Sr2CoGaO5 (Cc, #9); r2SCAN meta-GGA; calculated density: 5.28 g cm⁻³; energy above the lowest-energy combination of other phases: 17 meV/atom; energy of cohesion: 5.17 eV atom⁻¹
rubidium auride (P63/mmc, #194); DFT (PBE); calculated density: 5.18 g cm⁻³; energy above the lowest-energy combination of other phases: 36 meV/atom; energy of cohesion: 2.15 eV atom⁻¹; vs experiment: RbAu (CsCl type, Pm-3m): density 6.78 g/cm³